First-principles data

Task: estimate the r2SCAN, calibrated result for triclinic Sn4In7Zn4MoP15Cl [No. 1] (element: Sn).
Answer: ¹¹⁹Sn Mössbauer isomer shift 1.80 mm/s